Simulation summary

## yttrium indium gallium oxide (Y2InGaO6) (P-6m2, hexagonal), (0001) in-plane biaxial strain of +2%
PBEsol results
electron effective mass: 0.37 m0

## BaCl2 (Pnma), -1.5% biaxial strain in the (100) plane
PBEsol results
electron effective mass: 0.68 m0

## Ti2SiO6 (C2, monoclinic), uniaxial [001] strain of -3%, laterally clamped
PBE results
remark: doubtful
electron effective mass: 1.84 m0

## magnesium cadmium zinc oxide (MgCdZn2O4) (Pm, monoclinic), under uniaxial strain of +1% in the [001] direction
PBE+D3 results
electron effective mass: 0.17 m0

## Ta2O5 (Pmm2), +3% uniaxial strain along [010], other dimensions held
optB88-vdW results
electron effective mass: 0.57 m0

## SnGeSi2O8 (Imm2, orthorhombic)
rSCAN results
electron effective mass: 0.32 m0

## lead strontium tin oxide (PbSrSn2O6) (P4/mmm, tetragonal)
PBE results
electron effective mass: 0.22 m0

## ordered Sc0.75In0.25N (R-3m, rhombohedral)
PBE results
electron effective mass: 0.43 m0

## TiSiC2 (P6_3mc, hexagonal)
r2SCAN results
electron effective mass: 0.39 m0

## ordered ZnSe0.5Te0.5 (P3m1, trigonal)
WC results
electron effective mass: 0.06 m0

## InGa3O6 (Cm)
vdW-DF2 results
electron effective mass: 0.16 m0

## arsenopyrite-type RuSbS, uniaxial [010] strain of +1.5%, laterally clamped
PBEsol results
electron effective mass: 0.65 m0